organosilicate glass (SiCOH) with CH3/Si = 1/3 (Si$_{30}$C$_{10}$O$_{55}$H$_{30}$ model), one H2 molecule, energetically preferred site in one glass model, centered 2.82 Å from the nearest atom of the unperturbed network, closest approach H–H at 2.76 Å, guest at rest / r2SCAN+rVV10 (remark: the glass is a bond-switching model) / highest harmonic frequency of the guest (host atoms fixed) 4350 cm^-1 / 2nd highest harmonic frequency of the guest (host atoms fixed) 270 cm^-1 / 3rd highest guest harmonic frequency in the frozen-host approximation 220 cm^-1 / 4th highest harmonic vibrational wavenumber of the guest in the rigid glass 190 cm^-1 / 5th highest harmonic vibrational wavenumber of the guest in the rigid glass 150 cm^-1
OH-terminated amorphous Al$_{2}$O$_{3}$ (7.2 OH nm⁻²), reaction [C4H10O3P]* + Mo(CO)6 → [C4H10O3P]Mo(CO)5* + CO at a full inhibitor layer of butylphosphonic acid (bound by BuPO3H2 + OH* → PC4H10O3* + H2O; 5.4 per nm²), less one molecule per cell,, cell footprint 1.11 nm², gas pressure set to 10 Pa / transition-state theory on rev-vdW-DF2//r2SCAN+rVV10 (remark: not checked against measurements; no saddle was found; one patch of a glass that a learned potential made; the products lie above the transition state; the reference layer relaxed to a lower form; the slab has a lower form; with estimated vibrations) / log10 of the reactive uptake coefficient at 250 °C -18.2
scandium trialuminide, densely packed, square-faceted A step on the (111) facet, L12 structure, unreconstructed, one layer high, from the vicinal (223) surface with terraces 11.6 Å wide, second lowest-energy edge termination in PBEsol at midway chemical potentials, whose least coordinated atom is Al with 7 neighbours, with 0.33 fewer Sc atoms per period than the crystal and its terraces would have, mean over the Al atoms with 10 neighbours within 3.46 Å / DFT (PBEsol) / outward relaxation perpendicular to the vicinal surface relative to the bulk-terminated position 0.13 angstrom / average relative bond-length change Δd/d$_{bulk}$ 0.6 %
OH-terminated amorphous SiO$_{2}$ (4.1 OH nm⁻²), reaction hexyne → C6H10(HO)* (in which the surface's Si-O bond parts, with what it took from the surface in brackets; hexyne = 3-hexyne), cell footprint 1.45 nm², gas pressure set to 10 Pa / transition-state theory on ωB97M-V//r2SCAN+rVV10 (remark: r2SCAN+rVV10 missed its lab check on sticking probabilities; one patch of a glass that a learned potential made; the slab has a lower form; with estimated vibrations) / log10(k/s⁻¹) from the adsorbed state at 250 °C -8.6